Simulation summary

r2SCAN+rVV10 gives bare Ag(100) following fluorine adsorption, 6.0 × 10¹⁴ cm⁻² F added (lateral cell area of 1.33 nm²) (remark: from a provisional projection) a mean ICOHP per F–Ag bond, added F with 4 Ag neighbours of -0.62 eV and an ICOBI_avg (F–Ag) for added F with 4 F–Ag bonds of 0.09.